Calculated properties

Q: What does DFT (r2SCAN) give for Li2LaBiSeS3 (Pm, monoclinic)?
A: The formation energy is -1.5 eV/atom.

Q: What does hybrid DFT (HSE06) give for NaIrSSe (R3m, rhombohedral)?
A: The formation energy is -0.6 eV/atom.

Task: estimate the DFT (LDA) result for Y2AlInO6 (Cm, monoclinic) (remark: doubtful: it includes the strain energy of another functional's geometry).
Answer: formation energy -3.4 eV/atom

Q: What does r2SCAN+rVV10 give for K2GaAlO4 (P2/m, monoclinic)?
A: The formation energy is -2.3 eV/atom.

Task: estimate the PET-MAD-S 1.6+D3(BJ) (machine-learned potential) result for Cs2BaH4 (I4/mmm, tetragonal).
Answer: formation energy -0.4 eV/atom

Q: What does r2SCAN+rVV10 give for TaRuBi (F-43m, cubic)?
A: The formation energy is -0.1 eV/atom.

Task: estimate the AM05 result for LiRuBr4 (I-4).
Answer: formation energy -0.4 eV/atom

Q: What does AM05 give for Ni5GeSi (P4/mmm, tetragonal)?
A: The formation energy is -0.4 eV/atom.